crystal, case, theory, remark, result
amorphous As39Sb24Se37, -, r2SCAN+rVV10, a learned potential made the glass, high-frequency dielectric constant 13.9; ε_static 28.0
melt-quenched amorphous In0.4O0.6, holes trapped by the film itself, HSE, this method failed its lab check; a learned potential made the glass, "σ[ε(+2/+1)] over sites, level referenced to the VBM 0.51 eV; σ[ε(+1/0)] over sites, level referenced to the VBM 0.09 eV; σ[ε(+2/0)] over sites, level referenced to the VBM 0.25 eV"
amorphous Ti60Zr40, -, r²SCAN, a learned potential made the glass; some cells are partly ordered; this method failed its lab check, total thermal conductivity k (600 K) 9.75 W/mK
a-Fe87Zr13, -, r²SCAN, a learned potential made the glass, ρ 7.50 g/cm3
melt-quenched amorphous S55.4Te22.6Sb13Ge9, -, r2SCAN+D3, a learned potential made the glass, form. energy -0.089 eV/atom
melt-quenched amorphous Si0.54Zr0.25Al0.21OxNy (N/(N+O) = 0.51), -, r2SCAN+rVV10, a learned potential made the glass; this method failed its lab check; its conductivities tend to be low, thermal conductivity at 600 K from Allen-Feldman theory 1.22 W/mK
melt-quenched amorphous Te63Ge25Sn12, -, r2SCAN+rVV10, a learned potential made the glass, harmonic vibrational heat capacity per unit mass at 500 K 0.219 J g⁻¹ K⁻¹; harmonic vibrational heat capacity per unit mass at 600 K 0.220 J g⁻¹ K⁻¹
a-Ta73Ni27, -, r²SCAN, a learned potential made the glass; some cells are partly ordered, harmonic vibrational heat capacity per unit mass at 500 K 0.166 J g⁻¹ K⁻¹; harmonic vibrational heat capacity per unit mass at 600 K 0.167 J g⁻¹ K⁻¹
melt-quenched amorphous Sn0.58In0.24Ga0.18O1.79, -, r2SCAN+rVV10, a learned potential made the glass, k_min(300 K) in the Cahill-Pohl model 0.94 W/mK; Cahill minimum lattice thermal conductivity κ_min at high temperature 1.1 W/mK; longitudinal wave velocity 5.10 km/s; transverse sound velocity 2.63 km/s
melt-quenched amorphous Si48Se29Te23, -, r2SCAN+rVV10, a learned potential made the glass, harmonic vibrational heat capacity per unit mass at 500 K 0.362 J g⁻¹ K⁻¹; harmonic vibrational heat capacity per unit mass at 600 K 0.367 J g⁻¹ K⁻¹
"melt-quenched amorphous Al2O3-SiO2-P2O5 (37.1 mol% Al2O3 and 14.4 mol% P2O5, balance SiO2)", -, r2SCAN+rVV10, a learned potential made the glass, harmonic vibrational heat capacity per unit mass at 100 K 0.259 J g⁻¹ K⁻¹; harmonic vibrational heat capacity per unit mass at 150 K 0.415 J g⁻¹ K⁻¹; harmonic vibrational heat capacity per unit mass at 200 K 0.549 J g⁻¹ K⁻¹; harmonic vibrational heat capacity per unit mass at 250 K 0.660 J g⁻¹ K⁻¹; harmonic vibrational heat capacity per unit mass at 300 K 0.752 J g⁻¹ K⁻¹; harmonic vibrational heat capacity per unit mass at 400 K 0.889 J g⁻¹ K⁻¹
"melt-quenched amorphous SnO2-SiO2-WO3 (29 mol% SiO2 and 14 mol% WO3, balance SnO2)", -, r2SCAN+rVV10, a learned potential made the glass, harmonic vibrational heat capacity per unit mass at 100 K 0.171 J g⁻¹ K⁻¹; harmonic vibrational heat capacity per unit mass at 150 K 0.251 J g⁻¹ K⁻¹; harmonic vibrational heat capacity per unit mass at 200 K 0.315 J g⁻¹ K⁻¹; harmonic vibrational heat capacity per unit mass at 250 K 0.365 J g⁻¹ K⁻¹; harmonic vibrational heat capacity per unit mass at 300 K 0.404 J g⁻¹ K⁻¹; harmonic vibrational heat capacity per unit mass at 400 K 0.458 J g⁻¹ K⁻¹
a-Fe52B32Co16, -, r²SCAN, a learned potential made the glass, ρ 7.304 g/cm3; mean coordination number (MCN) 11.875; average bond length d_avg 2.379 Å; energy of formation from the elements -0.034 eV/atom
amorphous As33Se53S14, -, r2SCAN+rVV10, a learned potential made the glass; this method failed its lab check; its conductivities tend to be low, thermal conductivity at 100 K from Allen-Feldman theory 0.136 W/mK; thermal conductivity at 150 K from Allen-Feldman theory 0.144 W/mK; thermal conductivity at 200 K from Allen-Feldman theory 0.147 W/mK; thermal conductivity at 250 K from Allen-Feldman theory 0.149 W/mK; thermal conductivity at 400 K from Allen-Feldman theory 0.151 W/mK; thermal conductivity at 500 K from Allen-Feldman theory 0.152 W/mK
melt-quenched amorphous As42Te25Se20Ge13, -, r2SCAN+rVV10, a learned potential made the glass, average Born effective charge of As 0.56 e; average Born effective charge of Ge 2.17 e; average Born effective charge of Se -1.67 e; average Born effective charge of Te -0.83 e
"melt-quenched amorphous Al2O3-SiO2-La2O3 (43.1 mol% Al2O3 and 10.8 mol% La2O3, balance SiO2)", -, r2SCAN+rVV10, a learned potential made the glass, average Born effective charge of Al 2.77 e; average Born effective charge of La 3.93 e; average Born effective charge of O -1.85 e; average Born effective charge of Si 3.18 e
melt-quenched amorphous As41Te30Ge29, -, r2SCAN+rVV10, a learned potential made the glass; this method failed its lab check; its conductivities tend to be low, κAF at 300 K 0.159 W/mK; thermal diffusivity D at T = 300 K 0.115 mm²/s
melt-quenched amorphous Si0.1Se0.9, -, r2SCAN+rVV10, a learned potential made the glass, ρ 3.96 g/cm3
amorphous Ti61Hf39 oxide, -, r2SCAN+rVV10, a learned potential made the glass, k_min(300 K) in the Cahill-Pohl model 1.1 W/mK; Cahill minimum lattice thermal conductivity κ_min at high temperature 1.2 W/mK; longitudinal wave velocity 5.48 km/s; transverse sound velocity 2.88 km/s
amorphous ZnSnO3, C on O's site, HSE, this method failed its lab check; a learned potential made the glass; often metastable, "σ[ε(0/-1)] over sites, level referenced to the VBM 0.48 eV; σ[ε(-1/-2)] over sites, level referenced to the VBM 0.40 eV; σ[ε(+2/0)] over sites, level referenced to the VBM 0.23 eV; σ[ε(0/-2)] over sites, level referenced to the VBM 0.27 eV"
"melt-quenched amorphous ZnO-SnO2-HfO2 (40 mol% SnO2 and 17 mol% HfO2, balance ZnO)", -, r2SCAN+rVV10, a learned potential made the glass, harmonic vibrational heat capacity per unit mass at 100 K 0.169 J g⁻¹ K⁻¹; harmonic vibrational heat capacity per unit mass at 150 K 0.245 J g⁻¹ K⁻¹; harmonic vibrational heat capacity per unit mass at 200 K 0.304 J g⁻¹ K⁻¹; harmonic vibrational heat capacity per unit mass at 250 K 0.347 J g⁻¹ K⁻¹; harmonic vibrational heat capacity per unit mass at 300 K 0.379 J g⁻¹ K⁻¹; harmonic vibrational heat capacity per unit mass at 400 K 0.419 J g⁻¹ K⁻¹
melt-quenched amorphous Zr0.79Ti0.21O2, -, r2SCAN+rVV10, a learned potential made the glass, ρ 5.27 g/cm3
amorphous Hf73Si21Zr6 oxynitride with 24% N, -, r2SCAN+rVV10, a learned potential made the glass, ρ 8.174 g/cm3; Young's modulus of elasticity 147.286 GPa; average cation coordination number 5.744; average bond length d_avg 2.062 Å; energy of formation from the elements -3.025 eV/atom
melt-quenched amorphous Ge0.3333O0.6667, "C_Ge, mean over sites, Fermi level at the valence band's top, against graphite and Ge", r²SCAN, the same calculation in HSE06 failed its lab check; a learned potential made the glass, formation energy of the +1 charge state 1.82 eV; formation energy of the 0 charge state 2.08 eV; formation energy of the -1 charge state 6.62 eV; formation energy of the -2 charge state 9.98 eV